RPBE//r2SCAN+rVV10 predicts that the reaction Ge2H6(g) → GeH3* + GeH3* (dissociative adsorption) at two neighbouring rebonded atoms at a step's foot (bare Ge and bare Ge) on otherwise H-terminated Si(001)-(2×1) with rebonded SB steps (lateral cell area of 4.73 nm²) (remark: r2SCAN+rVV10 missed its lab check on barriers) has an activation energy from the adsorbed state of 0.67 eV, an energy of the transition state above the separated reactants of 0.69 eV and an energy barrier of the reverse step of 2.30 eV.
RPBE + dilute-defect thermodynamics gives a Nb vacancy (V_Nb) in hexagonal NbSi2 (P6222) (remark: the same calculation in r2SCAN missed its lab check on diffusion in compounds) an apparent activation energy of defect formation at 300 °C in the perfectly stoichiometric compound of 2.21 eV, an effective formation energy at 300 °C with 0.2 at.% excess Nb of 4.38 eV and an effective formation energy at 300 °C with 0.2 at.% excess Si of 0.15 eV.
transition-state theory on HSE06-D3(BJ)//r2SCAN+rVV10 predicts that the reaction O-[C4H12NSi]* + MoO2Br2 → O-MoOBr2(O[C4H12NSi])* at a full inhibitor layer of bis(dimethylamino)dimethylsilane (bound by SiMe2(NMe2)2 + H* → SiC4H12N* + C2H7N; 1.8 per nm²) on amorphous Al2O3 with 7.2 OH per 100 Å² of surface (at a gas pressure of 10 Pa, in a 1.11 nm² simulation cell) (remark: not checked against measurements; from a constrained structure, not a true saddle; one patch of a glass that a learned potential made; the slab has a lower form; with estimated vibrations) has a log10 of the rate constant from the adsorbed state in s⁻¹ at 400 °C of -7.0.
rev-vdW-DF2 gives SiF* on Rh(211) (lateral cell area: 1.07 nm²) (remark: the surface itself rearranges) a Φ(θ = 12.2 nm⁻²) of 6.56 eV and a mean Bader charge per adsorbate at 12.2 per nm² of 0.68 e.
r2SCAN+rVV10//rev-vdW-DF2 gives the reaction Ti(N(CH3)2)3Cp(NH)* → Ti(N(CH3)2)2Cp(NH)* + N(CH3)2* on N/Ti-terminated TiN(100) (remark: this method puts whole depositions too far uphill) a surface reaction energy ΔE, each adsorbate in its own cell of -1.39 eV.
PBEsol gives Lu/Ta co-doped tetragonal HfO2 (P42/nmc) with 3.12% Lu and 3.12% Ta on the cation sites (zero stress, one Hf30LuTaO64 special quasirandom structure (SQS)) (remark: not checked against measurements) a shortest pseudocubic lattice parameter of 5.050 Å, an intermediate pseudo-cubic cell parameter of 5.052 Å and a longest pseudocubic lattice parameter of 5.172 Å.
RPBE on r2SCAN geometries gives amorphous W39Si23N38 with one added Rh atom (inserted into the largest voids, then relaxed, average over sites) (remark: the same calculation in r2SCAN missed its lab check; a learned potential made the glass; the glass settled further at some sites; single hops understate the barrier to diffusion) a minimum single-hop barrier of 1.40 eV and a solution energy at the easiest hop's saddle against bulk Rh of 1.34 eV.
r2SCAN+rVV10//rev-vdW-DF2 gives SiBrCH3 adsorbed on Si-terminated TaSi2(10-12) (remark: the same calculation in rev-vdW-DF2 missed its lab check) a reaction energy of formation from gaseous CH4, SiH4, HBr and H2 of -1.30 eV.
r2SCAN+rVV10 predicts that the band of the N-H stretch of weakly hydrogen-bonded NH bonded to two Si (one mode per cell) at the reacting site after the step N-H* + MoF6 → N-MoF5* + HF on β-Si3N4(0001) with 6.0 NH2/nm² and 6.0 NH/nm² (A_cell = 1.5 nm²) (remark: such values missed their lab check in r2SCAN+rVV10; the product may have lower forms) has a harmonic frequency of 3451 1/cm and a ν̃_harm with H replaced by ²H of 2522 1/cm.
r2SCAN+rVV10//rev-vdW-DF2 gives the bond scission of adsorbed CH2C(O)CHC that gives CHC(O)CHC* and H* on molybdenum (110) (remark: the same calculation in rev-vdW-DF2 missed its lab check) an activation energy from the adsorbed reactant of 0.86 eV.
r2SCAN gives an O atom (bonded to 1 In and 3 Zn; 2.49 Å from the defect) at interstitial H (charge -1; as H on metal; nearest metals Zn at 1.7 Å, In at 1.9 Å, Zn at 2.3 Å, In at 2.7 Å and In at 3.3 Å) in amorphous indium gallium zinc oxide with an atomic ratio of In:Ga:Zn = 3:1:1 (remark: not checked against measurements; a learned potential made the glass; usually not the lowest form at this charge; includes a lasting rearrangement of the glass; without the cell's charged background, about 0.2 eV higher per unit of positive charge; with the core hole its sign may differ) an initial-state O 1s core-level shift (CLS) from the mean O binding energy in the defect-free film of 0.10 eV and an initial-state oxygen 1s core-electron binding energy minus that of the same atom without the defect of -0.13 eV.
r2SCAN+rVV10 predicts that a Hf atom (in C4H11HfO3; bonded to 3 O, and to 2 O of the surface) of the adsorbed product of the step O-Hf(OEt)3* + H2O → O-Hf(OH)(OEt)2* + EtOH (earlier: Hf(OEt)4 monomer binds at O-H and loses OEt as EtOH) on α-cristobalite SiO2(101) with 4.9 single silanols per nm² (coverage 0.61 per nm²) (remark: the product may have lower forms) has a shortest Hf–O bond length of 1.90 Å, a largest bonded Hf–O distance of 2.03 Å, a distance from Hf to the nearest surface O atom of 1.94 Å, a longest Hf–O bond length to the surface of 2.38 Å and a vertical distance above the highest heavy atom of the adsorbate-free surface of 1.2 Å.
harmonic transition-state theory on rev-vdW-DF2 gives the reaction Ru(C6H6)(chd)* → Ru(chd)* + C6H6* on Ru(0001) precovered with 10.1 H per nm² (1.59 nm² cell, chd: 1,3-cyclohexadiene) (remark: this method missed its lab check on clean surfaces' barriers; the search may have missed a lower arrangement of the layer; the path may rise further; only an estimate, as no saddle converged; may be too fast, as any rise to the separated fragments isn't counted) a log10(k1/s⁻¹), forward step, T = 200 °C of 4.4, a log10(k1/s⁻¹), forward step, T = 300 °C of 5.7 and a log10(k1/s⁻¹), forward step, T = 400 °C of 6.6.
ωB97M-V/SMD//B3LYP-D4 predicts that In–Sb bond cleavage in InCl2(H2O)-SbH2 (a cluster model of InSb) by HF in aqueous solution (extra explicit waters: 3, etchant: 1 M, path: new group binds to the metal first) (remark: this method missed its lab check; includes the metal's uptake of water; the metal may hold too few waters) has an electronic complexation energy (reactant complex minus separated reactants) of -46.3 kJ mol⁻¹, a ΔE_elec of TS1 (In-F formation) vs. separated reactants of -19.8 kJ mol⁻¹, an electronic energy ΔE of intermediate 1 (bond unbroken, new ligand other than H₂O on the metal centre) with respect to the free reactants of -46.4 kJ mol⁻¹, a ΔE(TS2, H transfer) relative to separated reactants of 51.2 kJ mol⁻¹, a second-intermediate electronic energy (bond not yet cleaved, incoming non-water group coordinated to the metal, zero at infinitely separated reactants) of -12.5 kJ mol⁻¹ and a ΔEel(separated reactants → product complex) of -16.7 kJ mol⁻¹.
r2SCAN+rVV10 predicts that a free-standing (001) film of 5 cation layers cut from monoclinic (P21/c) ZrO2 (bare) (remark: not checked against measurements) has a ⟨d_bond⟩ in cation layer 1 from the surface (both faces averaged) of 2.066 Å, a ⟨d_bond⟩ in cation layer 2 from the surface (both faces averaged) of 2.126 Å and a ⟨d_bond⟩ in cation layer 3 from the surface (both faces averaged) of 2.134 Å.
rev-vdW-DF2//r2SCAN+rVV10 gives the reaction HCl(g) → Cl(surface) + 1/2 H2(g) on initially bare NiAl(110), after adsorbing 4.3 Cl per nm² (0.92 nm² cell) (remark: r2SCAN+rVV10 missed its lab check) an avg. reaction energy, zero to current coverage of -1.06 eV.
r2SCAN predicts that Ru substituting for In (Ru_In) in bixbyite In2O3 (lowest-energy configuration for each charge state) (remark: the supercell may bias an open shell's anisotropy; not checked against measurements) has a slope of the defect formation energy versus biaxial strain in the (001) plane (tensile positive) for charge state 0 of 54 meV/%, a rate of change of the formation energy with uniaxial-stress tensile strain along [110], q = 0, lowest value over orientations of 12 meV/% and a strain derivative of the defect formation energy for uniaxial stress along [110] (tensile strain positive), charge state 0, maximum over defect orientations of 25 meV/%.
r2SCAN + Landauer transport gives the fcc Cu(111) / 3 atomic planes of N-terminated rock-salt TiN(111) / hcp Ru(0001) junction (bottom-to-top order, 13:9:12 commensurate interface supercell (surface cells per layer), max. strain 2.5%, layer-to-layer twist of close-packed rows 14°, then 30°) (remark: this method missed its lab check on sharp joins of pure metals; an idealized interface) a RA of 5.24 fΩ m², a R̄ (incident from bottom Cu) of 85.0 %, an average electron reflection coefficient, incident from the top Ru of 90.3 % and a Landauer conductance per unit cross-sectional area of 0.1673 ×10¹⁵ S/m².
harmonic transition-state theory on rev-vdW-DF2 gives the reaction WH2Cp2* → WH2(Cp)* + (Cp)* on W(110) (remark: this method missed its lab check on barriers; the barrier may be too low, as DFT didn't follow the whole path; the barrier may be far too high, as the path may not begin at the reactant's lowest pose; it probably has a faster way to split) a log10(k1/s⁻¹), forward step, T = 200 °C of 8.0, a log10(k1/s⁻¹), forward step, T = 300 °C of 8.8, a log10(k1/s⁻¹), forward step, T = 400 °C of 9.4, a log10 of the reverse rate constant in s⁻¹ at 300 °C, per site at unit coverages of 5.6 and a base-10 logarithm of the reactive sticking coefficient at 300 °C of 0.0.
r2SCAN on HSE06 geometries predicts that a silicon–carbon divacancy (V_Si–V_C) in 3C-SiC (F-43m) (3C polytype, charge 0, spin 1, about C3v symmetry, nucleus: C with 4 Si at 1.88 to 1.91 Å, 2.98 Å from the atom with the most spin, mean of 6 alike) has a Voronoi spin population of the atom of 0.030 electrons.
r2SCAN+rVV10 gives polar orthorhombic (Pca21) ZrO2 with Sc on 3.12% of the cation sites and Nb on 3.12% of the cation sites (stress-free, one quasi-random Zr30ScNbO64 cell) a V per cation of 33.77 Å³ and a mean anion polar displacement (fluorite reference) of 0.287 Å.
r2SCAN on r2SCAN+rVV10 geometries predicts that reacted CF3COOH (split into OH (on Co and Si) and C2F3O (on Co and Si)) on bare CoSi2(111), ending in a Si-Co-Si trilayer (coverage 0.91 per nm²) (remark: other products may be lower) has a WF after adsorption of 5.21 eV.
scalar-relativistic Hartree-Fock gives the Ca–Cs pair (neutral atoms, isolated) (lowest state found, E(AB) − E(A) − E(B)) (remark: not checked against measurements) a pair interaction energy at an interatomic distance of 0.6 Å of 1070.2 eV, a pair interaction energy at an interatomic distance of 0.7 Å of 650.7 eV, a pair interaction energy at an interatomic distance of 0.8 Å of 425.5 eV, a pair interaction energy at an interatomic distance of 0.9 Å of 292.5 eV, a pair interaction energy at an interatomic distance of 1 Å of 204.8 eV and a pair interaction energy at an interatomic distance of 1.1 Å of 143.0 eV.
PBE0-D4//rev-vdW-DF2 gives solid Al(tBu)3 (molecular crystal, P21/c, Z = 8 (primitive cell), ordered model of the disordered structure) (remark: the same calculation in rev-vdW-DF2 missed its lab check on differences between like compounds) an E_sub (no ZPE or thermal corrections) of 77.7 kJ mol⁻¹, a sublimation enthalpy at 298 K from the static energy with a −2RT correction of 72.8 kJ mol⁻¹ and a D4 dispersion correction to the static sublimation energy of 88.2 kJ mol⁻¹.
PBEsol gives La replacing Hf in the TiN(001)/m-HfO2(010)/TiN(001) stack with 3.7 additional O per square nanometre (z = 2.8 Å from the electrode's outer plane, interface 1, 6 O coordination, 9.4×10¹³ cm⁻²) (remark: one site in one model) a Bader charge transfer from defect to electrode, in electrons gained by the electrode of -0.22 and a net Bader charge of the La atom of 2.06 e.
r2SCAN+rVV10 with PBEsol's Born charges and ε∞ gives rutile TiO2 with 1 Gd for Ti and 1 F for O in 8 formula units (lowest arrangement found, stress-free, space group P1, the ideal rutile cell's axes a ≤ b, single domain at 0 K and fixed strain) (remark: this method missed its lab check; the cell is polar, so this may be a frozen ferroelectric's response; undoped rutile TiO2 comes out much too soft) a mean static relative permittivity of 63.0, a static relative permittivity along the a axis of 55.9, a static permittivity in the b direction of 67.9 and a total (ionic + electronic) dielectric constant in the c direction of 65.2.
r2SCAN gives a single Pt adatom on the Si-terminated I4/mmm Pt2Si(001) surface (without reconstruction, thermodynamically most stable termination) (remark: not checked against measurements; this ideal face wouldn't be stable in equilibrium) a HTST prefactor of 0.13 THz and a modulus of the imaginary vibrational frequency at the saddle point of 1.1 THz.
PBE0-D3(BJ) predicts that gaseous Ir(thd)(chd) (chd: 1,3-cyclohexadiene, thd: 2,2,6,6-tetramethyl-3,5-heptanedionato) has a d_Ir-O (central atom-ligand bond) of 2.022 Å, a minimum Ir-C distance from the central atom to a ligand of 2.069 Å, a longest Ir–C coordination distance at the Ir center of 2.103 Å, an IAO charge on the central Ir of 0.70 e and a Bader charge of the central Ir atom of 0.77 e.
optB88-vdW//rev-vdW-DF2 predicts that the bond scission of adsorbed HCOO that gives HCO* and O* on nickel (111) (remark: the same calculation in rev-vdW-DF2 missed its lab check) has an activation energy from the adsorbed reactant of 1.09 eV.
B2GP-PLYP-D3(BJ)//ωB97X-D3(BJ) predicts that the reaction OsOF2(g) + e⁻ → OsF2⁻(g) + O(g) (remark: not checked against measurements) has a 0 K thermochemical threshold energy of 3.38 eV.
harmonic transition-state theory on rev-vdW-DF2 predicts that the reaction AlH3F* → AlH2F* + H* on Al/Ir-terminated IrAl(110) (remark: this method missed its lab check on barriers; a bond is so stretched that an adsorbate may be little more than its pieces; the barrier may be too low, as DFT didn't follow the whole path) has a log10 of the reverse rate constant in s⁻¹ at 300 °C, per site at unit coverages of 6.8.
r2SCAN gives a Zn atom (bonded to 3 O; to 4 O without the defect; 2.34 Å from the defect) at an O vacancy holding two H (charge 0; as two H on metals; the missing O was bonded to 2 In, 1 Ga and 1 Zn; nearest metals Ga at 1.8 Å, In at 2.2 Å, In at 2.3 Å, Zn at 2.3 Å and In at 3.6 Å) in amorphous InGaZnO4 (cooled at 270 K/ps) (remark: such values missed their lab check; a learned potential made the glass) a zinc-67 quadrupolar coupling C_Q of 47.1 MHz and a ηQ of 0.14.